DFT-HSE06 predicts that substitutional Sr on the Ga site (Sr_Ga) in β-gallia (charge +1, spin 1, on the Ga site with 6 O at a mean 2.00 Å, about Cs symmetry, nucleus: Ga with 6 O at 1.93 to 2.07 Å, 2.07 Å from the atom with the most spin, mean of 2 alike) (remark: a lower, rearranged state exists; the isotropic part lacks core polarization) has a principal value of A(⁶⁹Ga) closest to zero of -16.5 MHz, a ⁶⁹Ga A-tensor eigenvalue of intermediate magnitude of -17.2 MHz and a gallium-69 hyperfine parameter along the principal axis of strongest coupling of -17.5 MHz.